tetragonal Ni₂RhAl₄ [No. 139] was studied in hybrid DFT (HSE06), where its calculated electronic band gap equals 0.00 eV.
Within r2SCAN+rVV10, Bi substituting for Cd in stannite-type Cu₂CdSiTe₄ (1 in 4) (remark: doubtful) is found to have a total spin magnetic moment of the cell of 0.290 Bohr magnetons and a largest local magnetic moment (spin contribution) of 0.085 Bohr magnetons.